Simulation summary

formula & space group & system & functional & remark & result \\
\hline
holmium gallium sulfide Ho$_4$GaS$_3$ & Pm$\bar{3}$m & - & DFT-r2SCAN & - & average volume per atom 21.6 Å³ per atom \\
GePSe & Pnna & - & HSE06+D3 & - & calculated band gap 1.90 eV \\
platinum cadmium boride Pt$_6$Cd$_2$B & Fm$\bar{3}$m & - & DFT-r2SCAN & - & elastic shear modulus 48 GPa; modulus of elasticity 134 GPa \\
RbBiZnTe3 & Cmcm & - & DFT-HSE06 & - & average volume per atom 36.1 Å³ per atom \\
AsCuSiTi & P4/nmm & - & DFT-PBEsol & - & bulk modulus 138 GPa \\
NaBO$_2$ (sodium metaborate) & R$\bar{3}$c & wavelength: 248, thickness: 2000, diameter: 50, bias: 3, gap: HSE06, bands: semilocal, hole mobility: 0.5 & a photodiode's simulation (drift-diffusion from r²SCAN and HSE06, with an input set by hand) & with an input set by hand; for evenly absorbed light, since the calculation absorbs none & photodetector bandwidth 0.07 GHz; photocurrent density at saturation 11.4 A/cm² \\
CrO$_6$PtSb & P4$_2$nm & - & r²SCAN+U & - & net magnetic moment μ 0.00 μB per atom \\
monoclinic aluminum niobate & - & - & G0W0 with spin-orbit coupling & - & calculated band gap 5.93 eV \\
Ag-Pb compound Ag$_3$Pb & I4/mmm & - & DFT-r2SCAN & - & volumetric mass density 11.00 g/cm³; formation energy with respect to competing phases 93 meV per atom; crystal binding energy relative to isolated atoms 2.76 eV/atom; DOS at the Fermi level 0.29 per eV per atom \\
hexagonal cadmium sulfide & - & temperature: 600, bands: hse06, carriers: electrons, doping: 19 & AMSET without the carriers' screening of phonons (r²SCAN's bands fitted to HSE06's, with spin-orbit coupling) & - & electron mobility at 600 K (AMSET) 82 cm²/Vs; AMSET electron mobility along the second-best axis at 600 K 81 cm²/Vs; POP share of the total electron scattering rate at 600 K (pure crystal) 94 %; Fröhlich scattering rate for electrons in the pristine material at 600 K 105.5 per ps; electron mobility at n = 10¹⁹ cm⁻³ and 600 K (AMSET) 63 cm²/Vs; n-type electrical conductivity from AMSET at a carrier density of 10¹⁹ cm⁻³ and T = 600 K 101 S/cm \\
SmLiSe2 & No. 166 & - & DD-r²SCANH & 4f levels left out & energy by which the lowest direct gap exceeds the band gap with the DD-r2SCANH functional 1.11 eV \\
Ta-Au compound TaAu$_4$ & I4/mmm & - & DFT-r2SCAN & - & bulk modulus 169 GPa \\
LaNiO$_6$RuSr & Pc & - & r²SCAN+U & - & highest magnetic moment on any atom 1.68 μ_B; net magnetization 0.00 T; energy of the lowest non-ferromagnetic order relative to the ferromagnetic state -19 meV per magnetic atom \\
V-Mn-Ga compound V$_2$Mn$_3$Ga & P$\bar{3}$m1 & (0001) face & DFT-r2SCAN & - & surface energy per unit area 2.07 J m-2 \\
MnZr2Se4 & C2/m & (100) surface & DFT-r2SCAN & - & work function 3.31 eV \\
zirconium niobium carbide Zr$_4$NbC$_5$ & I4/mmm & - & DFT-r2SCAN & - & minimum over directions of the r2SCAN phonon-limited resistivity ρ at room temperature 22.16 μΩ cm \\
Mg-Pt compound Mg$_2$Pt & I4/mcm & - & Ziman's formula (on r²SCAN's electron-phonon coupling, with PBEsol's spin-orbit correction) & - & d ln ρ$_e$-ph/dT at room temperature (r2SCAN, SOC-corrected where applicable) 0.368 % per K \\
magnesium zinc telluride Mg$_3$ZnTe$_4$ & P$\bar{4}$3m & temperature: 900, bands: hse06, carriers: holes, doping: 19 & AMSET without the carriers' screening of phonons (r²SCAN's bands fitted to HSE06's, without spin-orbit coupling) & - & AMSET-predicted Seebeck coefficient α at n$_h$ = 10¹⁹ cm⁻³ and T = 900 K 561 μV K⁻¹; AMSET power factor S²σ at optimal hole doping at 900 K 21.8 μW/(cm K²); AMSET best-axis power factor S²σ at optimal hole doping at 900 K 21.8 μW/(cm K²); thermoelectric power factor (PF) anisotropy ratio, best/worst axis, with hole doping optimized for the best axis (AMSET, T = 900 K) 1.0; p-type zT_max at 900 K for an assumed κ$_{lat}$ 1.12 \\
V-Co-Zn compound VCo$_4$Zn$_3$ & P4/mmm & double counting: fixed, bands: r2scan, kelvin: 600 & r²SCAN+DMFT at 600 K with a fixed double counting & - & relative change in resistivity for a tenfold reduction in the assumed scattering rate 87 % \\
tantalum nitride Ta$_5$N$_6$ & P6$_3$/mcm & - & phonons alone in r²SCAN, at 300 K & - & r2SCAN electron mean free path at room temperature 1.4 nm \\
stannite CuGaSe$_4$Zn$_2$ & I$\bar{4}$2m & (110) face & DFT-r2SCAN & - & surface energy per unit area 0.43 J m-2 \\
In$_2$SeTe$_2$ & Cc & - & DFT-HSE06 & - & birefringence at 248 nm from the HSE06 band structure 0.327; real part of the complex refractive index at 248 nm from HSE06 bands 2.73 \\
GaAl3O6 & P-1 & - & Boltzmann equation in the hybrid HSE06 & - & proportion of κ$_{lat}$ carried by interband phonon tunnelling at room temperature in HSE06 2.86 %; max/min LTC anisotropy at room temperature (DFT-HSE06 + BTE) 1.32; lowest directional lattice thermal conductivity at room temperature from the Boltzmann transport equation with HSE06 18.26 W/m·K; mean relative phonon linewidth at room temperature (HSE06) 0.9 %; direction-averaged lattice thermal conductivity κ$_{lat}$ at room temperature from the HSE06 phonon BTE 21.38 W/m·K \\
silver cadmium gallium telluride AgCdGaTe$_3$ & Cc & temperature: 300, bands: hse06, carriers: electrons, doping: 19 & phonons at Γ and the response to a field (r²SCAN+rVV10) & - & static dielectric constant used in AMSET 11.9; effective polar optical phonon energy 20 meV \\